Task: estimate the DFT (r2SCAN) result for CaIn$_{2}$F$_{8}$ (C2/m).
Answer: V/N 11.6 A^3/atom

Q: What does DFT (r2SCAN) give for Sr$_{3}$Ir$_{2}$C (C2/c)?
A: The V/N is 24.5 A^3/atom.